Computed values

Crystal & Symmetry & Case & Method & Remark & Result \\
\hline
Co2Mo3N(211) surface & P4_132 & outermost layer Mo, subsurface 2 Mo & DFT (r2SCAN) & - & μ_loc (topmost Co atoms) 1.81 μ_B \\
CuSrF6(11-20) surface & R-3m & outermost layer 2 F, subsurface SrCuF2 & DFT (r2SCAN) & The work function lies outside the usual range, so it may be wrong & μ_loc (topmost Cu atoms) 0.45 μ_B \\
SnCoF6(0001) surface & R-3 & outermost layer half a layer of Co, subsurface 3 F & r2SCAN+U & - & μ_loc (topmost Co atoms) 2.61 μ_B \\
Al4Mo2Yb(101) surface & I4/mmm & outermost layer half a layer of Yb, subsurface Mo & DFT (r2SCAN) & - & μ_loc (topmost Yb atoms) 0.00 μ_B \\